| Formula | System | Method | Remark | Result |
|---|---|---|---|---|
| indium zinc oxide (amorphous, 1 In per 1 Zn) | metal with a share of the trapped electrons at an O vacancy (charge 0) | r²SCAN | such values missed their lab check, which had only other elements; a learned potential made the glass; some sites may ionize in a larger cell; some sites aren't minima in HSE06; some sites include a lasting rearrangement of the glass | ¹¹⁵In C_Q magnitude (mean of the 4 sites with 5 O neighbors) 182 MHz |
| amorphous In-Ga-Zn oxide (In:Ga:Zn = 4:2:3) | metal with a share of the trapped electrons at interstitial H (charge -1; with two electrons trapped on metals) | LAK on r2SCAN geometries | such values missed their lab check, which had only other elements; a learned potential made the glass; most sites may ionize in a larger cell; some sites include a lasting rearrangement of the glass; most sites are probably less stable than at charge +1 | ¹¹⁵In C_Q magnitude (mean of the 5 sites with 5 O neighbors) 148 MHz |
| a-InGaZnO4 obtained at a quenching rate of 3 K ps⁻¹ | metal atom (of those within 4 Å) whose 1s level changes most at an O vacancy (charge +2) | HSE06 on r2SCAN geometries | such values missed their lab check, which had only other elements; a learned potential made the glass; some sites include a lasting rearrangement of the glass | site-averaged magnitude of C_Q for ¹¹⁵In (11 sites with In in that position) 275 MHz; magnitude of the ¹¹⁵In NQCC C_Q, lowest of 11 In-occupied sites 101 MHz; ¹¹⁵In nuclear quadrupole coupling constant C_Q (absolute value, maximum over 11 indium sites) 502 MHz; standard deviation (1σ) of the magnitude of the ¹¹⁵In quadrupolar coupling constant C_Q over 11 In sites 117 MHz; ¹¹⁵In C_Q magnitude (mean of the 3 sites with 4 O neighbors) 268 MHz; ¹¹⁵In C_Q magnitude (mean of the 6 sites with 5 O neighbors) 274 MHz |